1. CrNbO$_4$ (chromium orthoniobate) [#60]: r2SCAN+U mean spins with what they induce (Cr) 3 μB